Calculated properties

PBE predicts that Sn3Hf3S6TeSe5 in P31m (remark: doubtful: it includes the strain energy of another functional's geometry) has a ΔH$_{mix}$ relative to SnHfS$_2$Se$_2$ (P3m1) and SnHfS$_2$Te$_2$ (P3m1) of 5.871 meV atom⁻¹.